According to HSE, a neutral vacancy on the Ga sublattice (7-fold site) in Ba₄Ga₂O (P2₁/m) (28-atom simulation cell) has a density of states within about 0.4 eV of the Fermi level of 0.607 states/eV per atom.
At the SCAN+rVV10 level, Ca₅Ga₂Al (Fmmm) shows a density of states within about 0.4 eV of the Fermi level of 0.763 states/eV per atom.
According to r²SCAN, neutral interstitial Ca in CaYZn₁₀ (Pmmm) (24-atom simulation cell) has a density of states within about 0.4 eV of the Fermi level of 0.253 states/eV per atom.
At the r2SCAN-L level, Sc substituting for Hf in SrHfPt (P4/nmm) (1 in 8) shows a density of states within about 0.4 eV of the Fermi level of 0.935 states/eV per atom.
At the HSE level, Hf₃Zr₂N₄ (C2/m) shows a density of states within about 0.4 eV of the Fermi level of 0.314 states/eV per atom.
According to GGA-PBEsol, Ca at the Pd position (site 2 of 2) in D022 Pd₃In (1/24 substitution) has a density of states within about 0.4 eV of the Fermi level of 0.446 states/eV per atom.
At the GGA-PBEsol level, a neutral Au-on-Sn antisite in AuSnBi (F-43m) (24-atom cell) shows a density of states within about 0.4 eV of the Fermi level of 0.464 states/eV per atom.
According to SG4, Hf at the Ti position (site 2 of 2) in Ti₃MoCo₂Si₃ (Amm2) (1/12 substitution) has a density of states within about 0.4 eV of the Fermi level of 0.576 states/eV per atom.
At the GGA-PBEsol level, YNi4Cd (F-43m) shows a density of states within about 0.4 eV of the Fermi level of 0.865 states/eV per atom.
According to r2SCAN+rVV10, Mg at the Cu position in Ba₃Cu₂Fe₂O₅Se₂ (Fmmm) (1/4 substitution) (remark: not the ground state) has a density of states within about 0.4 eV of the Fermi level of 0.176 states/eV per atom, a spin polarisation near the Fermi level of -75.79 %, a net spin moment of the cell of 18.84 μB and a largest spin moment on one atom of 3.775 μB.
At the r²SCAN level, a neutral vacancy on the Si sublattice (5-fold site) in Ca₂Pt₇GaSi₃ (I4̄m2) (26-atom simulation cell) shows a density of states within about 0.4 eV of the Fermi level of 0.374 states/eV per atom.
According to GGA-PBEsol, Ag at the Cu position (next to 2 Cu and 10 Pd) in Pd₅Cu₃ (Cmmm) (1/12 substitution) has a density of states within about 0.4 eV of the Fermi level of 0.927 states/eV per atom.
According to rMS-RPBEl, Pt at the Al position in MAX-phase Ti₂AlN (5.56% Pt doping) has a density of states within about 0.4 eV of the Fermi level of 0.430 states/eV per atom.
According to r²SCAN, Li at the Hf position in Co₂HfSi₂ (I4/mmm) (1/5 substitution) has a density of states within about 0.4 eV of the Fermi level of 0.431 states/eV per atom.
At the HSE level, Cd at the In position in Ba₂InGa₃Ge₄ (P4̄m2) (1/4 substitution) shows a density of states within about 0.4 eV of the Fermi level of 0.267 states/eV per atom.
According to r²SCAN, MoReS₂Te₂ (Imm2) has a density of states within about 0.4 eV of the Fermi level of 0.408 states/eV per atom.
At the v2-sregTM level, a neutral vacancy on the Ru sublattice in V₅RuSi₂ (P4̄m2) (32-atom simulation cell) shows a density of states within about 0.4 eV of the Fermi level of 0.767 states/eV per atom.
At the mBEEF level, a neutral La vacancy (site 4 of 4) in La9ScSn2 (P4/mmm) (24-atom cell) shows a density of states within about 0.4 eV of the Fermi level of 1.293 states/eV per atom.
According to rMS-RPBEl, Mg₃Y₂CuAu (Amm2) has a density of states within about 0.4 eV of the Fermi level of 0.645 states/eV per atom and an energy of mixing from Mg3Y2Cu2 and Mg3Y2Au2 in the Cmmm structure of -6.238 meV/atom.
According to r²SCAN, a neutral Ag interstitial in Ag2CuSnSe4 (I-4) (32-atom cell) has a density of states within about 0.4 eV of the Fermi level of 0.481 states/eV per atom.
According to GGA-PBEsol, neutral Ta on the W site (site 4 of 6) in ordered Ta₀.₅Nb₀.₅W₇ (Cmmm) (32-atom simulation cell) has a density of states within about 0.4 eV of the Fermi level of 0.409 states/eV per atom.
According to LDA, Mg at the Ge position in Hf₂Ge (I4/mcm) (1/8 substitution) has a density of states within about 0.4 eV of the Fermi level of 0.591 states/eV per atom.
At the r²SCAN level, neutral Hf on the Ti site (site 1 of 4) in HfTi₄NbN₆ (P3m1) (48-atom simulation cell) shows a density of states within about 0.4 eV of the Fermi level of 0.404 states/eV per atom.
At the MS1 level, Ag substituting for Ni in B2 NiAl (Pm-3m) (1 in 16) shows a density of states within about 0.4 eV of the Fermi level of 0.412 states/eV per atom.